Calculated properties

Task: estimate the r²SCAN result for the 193Ir Mössbauer spectrum of intermetallic ScTi5Ir6 (Immm, #71).
Answer: mean IS (vs. metallic Ir) 1.26 mm/s

Task: estimate the r²SCAN result for the 193Ir Mössbauer spectrum of intermetallic HfIr2 (C2/m, #12).
Answer: mean IS (vs. metallic Ir) 0.56 mm/s